Simulation summary

PBEsol ΔSCF predicts that BaBeO2 in Cmce has a Stokes shift of the Ce³⁺ emission of 0.55 eV.